Computed values

diamond cubic Si (Fd-3m), B on Si's site next to interstitial H, charge 0, C3v symmetry, atom: the defect's B, with 1 H and 3 Si as neighbours by DFT (r2SCAN) => on-site force constant (stiffest axis, with all other atoms held) 14.4 eV/Å², on-site force constant (middle axis, with all other atoms held) 14.2 eV/Å², on-site force constant (softest axis, with all other atoms held) 11.6 eV/Å²
4H-SiC (P63mc), Si on C's site next to a vacancy of C, 4H polytype, charge +2, C1 symmetry, atom: the defect's Si, with 4 Si as neighbours by DFT (r2SCAN) => on-site force constant (stiffest axis, with all other atoms held) 28.0 eV/Å², on-site force constant (middle axis, with all other atoms held) 25.7 eV/Å², on-site force constant (softest axis, with all other atoms held) 22.1 eV/Å²
monoclinic ZrO<sub>2</sub> (#14), N<sub>O</sub>, charge -1, at a 4-fold site of O, C1 symmetry, atom: the defect's N, with 4 Zr and 1 O as neighbours by DFT (r2SCAN) => on-site force constant (stiffest axis, with all other atoms held) 21.1 eV/Å², on-site force constant (middle axis, with all other atoms held) 16.5 eV/Å², on-site force constant (softest axis, with all other atoms held) 14.0 eV/Å²
zinc-blende GaAs (F-43m), C on As's site, charge -1, Td symmetry, atom: the defect's C, with 4 Ga as neighbours by DFT (r2SCAN) => on-site force constant (stiffest axis, with all other atoms held) 13.1 eV/Å², on-site force constant (middle axis, with all other atoms held) 13.1 eV/Å², on-site force constant (softest axis, with all other atoms held) 13.1 eV/Å²
rutile TiO2 (P42/mnm), vacancy of O next to interstitial H, charge +1, C2v symmetry, atom: the defect's H, with 3 Ti and 1 O as neighbours by DFT (r2SCAN) (remark: the perfect host has unstable modes in r2SCAN; the H fills the vacancy) => on-site force constant (stiffest axis, with all other atoms held) 4.79 eV/Å², on-site force constant (middle axis, with all other atoms held) 3.53 eV/Å², on-site force constant (softest axis, with all other atoms held) 2.28 eV/Å², harmonic zero-point energy with H less that with D 52 meV
monoclinic HfO<sub>2</sub> (#14), (Nb<sub>Hf</sub>–C<sub>O</sub>) defect complex, charge +2, at a 3-fold site of O, C1 symmetry, atom: the defect's C, with 1 O, 1 Nb and 1 Hf as neighbours by DFT (r2SCAN) => on-site force constant (stiffest axis, with all other atoms held) 29.7 eV/Å², on-site force constant (middle axis, with all other atoms held) 18.1 eV/Å², on-site force constant (softest axis, with all other atoms held) 6.78 eV/Å²
alpha-Al2O3 (R-3c), C on Al's site next to interstitial O, charge +1, C1 symmetry, atom: the defect's C, with 4 O as neighbours by DFT (r2SCAN) => on-site force constant (stiffest axis, with all other atoms held) 45.3 eV/Å², on-site force constant (middle axis, with all other atoms held) 40.1 eV/Å², on-site force constant (softest axis, with all other atoms held) 38.7 eV/Å²
wurtzite BeO, H<sub>i</sub>, charge +1, C3v symmetry, atom: the defect's H, with 1 O as neighbours by DFT (r2SCAN) => on-site force constant (stiffest axis, with all other atoms held) 52.8 eV/Å², on-site force constant (middle axis, with all other atoms held) 1.27 eV/Å², on-site force constant (softest axis, with all other atoms held) 1.26 eV/Å², harmonic zero-point energy with H less that with D 85 meV
alpha-quartz SiO<sub>2</sub>, (Mg<sub>Si</sub>–B<sub>Si</sub>) defect complex, charge 0, C1 symmetry, atom: the defect's O, with 1 O and 1 Si as neighbours by DFT (r2SCAN) => on-site force constant (stiffest axis, with all other atoms held) 40.4 eV/Å², on-site force constant (middle axis, with all other atoms held) 21.2 eV/Å², on-site force constant (softest axis, with all other atoms held) 2.98 eV/Å²
β-Ga2O3 (C2/m), Li on Ga's site next to interstitial H, charge -1, at a 4-fold site of Ga, Cs symmetry, atom: the defect's Li, with 4 O and 1 H as neighbours by DFT (r2SCAN) => on-site force constant (stiffest axis, with all other atoms held) 10.3 eV/Å², on-site force constant (middle axis, with all other atoms held) 7.11 eV/Å², on-site force constant (softest axis, with all other atoms held) 3.80 eV/Å²
β-Si<sub>3</sub>N<sub>4</sub>, (O<sub>i</sub>–C<sub>N</sub>) defect complex, charge 0, Cs symmetry, atom: the defect's C, with 1 O and 3 Si as neighbours by DFT (r2SCAN) => on-site force constant (stiffest axis, with all other atoms held) 34.1 eV/Å², on-site force constant (middle axis, with all other atoms held) 27.4 eV/Å², on-site force constant (softest axis, with all other atoms held) 21.1 eV/Å²
HfSiO4 (I41/amd), P on Si's site next to a vacancy of Hf, charge -1, C1 symmetry, atom: the defect's O, with 1 O and 1 Si as neighbours by DFT (r2SCAN) (remark: further local modes may be missing) => on-site force constant (stiffest axis, with all other atoms held) 31.1 eV/Å², on-site force constant (middle axis, with all other atoms held) 17.1 eV/Å², on-site force constant (softest axis, with all other atoms held) 5.51 eV/Å²